According to HSE06, Al2AuCu3 in I41/amd, no. 141 (remark: doubtful: it includes the strain energy of another functional's geometry) has an E_form of -0.25 eV atom⁻¹.
At the HSE06 level, La2PdAs in Cmcm (remark: doubtful: it includes the strain energy of another functional's geometry) shows an E_form of -1.34 eV atom⁻¹.
According to PBEsol, As2BaMnO8 in C2/m, no. 12 (remark: not the ground state) has an E_form of -1.78 eV atom⁻¹.
At the HSE06 level, Ga2O7Ti2 in P21/c, no. 14 shows an E_form of -2.57 eV atom⁻¹.
At the HSE06+D3(BJ) level, Ga2Hg3I3InTe3 in P31m, no. 157 shows an E_form of -0.47 eV atom⁻¹.
At the PET-OMat-S (machine-learned potential) level, Ni3Fe4Cu in Cmmm shows an E_form of -0.01 eV atom⁻¹.
At the r2SCAN level, BeHgS2 in Pmn21, no. 31 shows an E_form of -0.67 eV atom⁻¹.
According to HSE06, Mg2PdAu8 in C2/m (remark: doubtful: it includes the strain energy of another functional's geometry) has an E_form of -0.36 eV atom⁻¹.
According to r2SCAN+D3(BJ), a freestanding sheet of F2HfO6P2 in P-3m1, no. 164 (number of layers: 1) has an E_form of -2.95 eV atom⁻¹.
According to HSE06, N3ScW in P21/m, no. 11 has an E_form of -1.04 eV atom⁻¹.
At the HSE06 level, CoNi2Ta in I-4m2, no. 119 (remark: doubtful: it includes the strain energy of another functional's geometry) shows an E_form of -0.06 eV atom⁻¹.
According to r2SCAN, Cr6Ge6Zr in P6/mmm, no. 191 has an E_form of -0.06 eV atom⁻¹.
At the PBEsol level, Cr2N2TiW in P4mm, no. 99 shows an E_form of -0.79 eV atom⁻¹.
According to MACE-MPA-0 (machine-learned potential), AlGa6N7 in R3m, no. 160 has an E_form of -0.65 eV atom⁻¹.
At the HSE06 level, BaAs3 in P21/c (remark: doubtful: it includes the strain energy of another functional's geometry) shows an E_form of -0.72 eV atom⁻¹.
At the PET-OMat-S (machine-learned potential) level, Co2Ga3RhZr3 in P-62m, no. 189 shows an E_form of -0.66 eV atom⁻¹.
According to LDA, CMo2Pt in P-3m1, no. 164 (remark: doubtful: it includes the strain energy of another functional's geometry) has an E_form of -0.19 eV atom⁻¹.
At the MS0 level, Al2Ga2S2Se3 in Cm, no. 8 (remark: doubtful: it includes the strain energy of another functional's geometry) shows an E_form of -0.63 eV atom⁻¹.
At the BEEF-vdW level, AuIn2NiPd in P3m1, no. 156 (remark: doubtful: it includes the strain energy of another functional's geometry) shows an E_form of -0.17 eV atom⁻¹.
At the HSE06 level, Mo3Ta2V in P4/mmm, no. 123 (remark: doubtful: it includes the strain energy of another functional's geometry) shows an E_form of -0.16 eV atom⁻¹.
According to r2SCAN+D3(BJ), a freestanding sheet of Se10Sn4V in C2/m, no. 12 (number of layers: 1) has an E_form of -0.40 eV atom⁻¹.
According to optB88-vdW, C3NY8 in R-3m, no. 166 has an E_form of -0.65 eV atom⁻¹.
According to PET-OMat-S (machine-learned potential), Ag2GeSiSr in I4mm, no. 107 has an E_form of -0.32 eV atom⁻¹.
At the MACE-MPA-0 (machine-learned potential) level, ordered Ba0.2Sr0.8O in C2/m, no. 12 shows an E_form of -2.79 eV atom⁻¹.
At the PET-MAD-S 1.6 (machine-learned potential) level, ordered AgTe0.25Se0.25S1.5 in P1, no. 1 shows an E_form of -0.08 eV atom⁻¹.
According to r2SCAN, Ge8ScY3 in C222, no. 21 has an E_form of -0.51 eV atom⁻¹.
According to mBEEF, NbPTa2 in Cmcm, no. 63 (remark: doubtful: it includes the strain energy of another functional's geometry) has an E_form of -0.59 eV atom⁻¹.
According to r2SCAN, CInZr3 in Pm-3m, no. 221 has an E_form of -0.68 eV atom⁻¹.
At the r2SCAN level, Ti12Mo2FeNi in Cmmm shows an E_form of -0.06 eV atom⁻¹.
At the BEEF-vdW level, AuCa2Pd in Fm-3m, no. 225 (remark: doubtful: it includes the strain energy of another functional's geometry) shows an E_form of -0.75 eV atom⁻¹.
At the r2SCAN level, SnTaTi in I4/mmm, no. 139 shows an E_form of -0.24 eV atom⁻¹.
At the LAK level, ordered AgGaSe0.75S1.25 in P1, no. 1 (remark: doubtful: it includes the strain energy of another functional's geometry) shows an E_form of -0.68 eV atom⁻¹.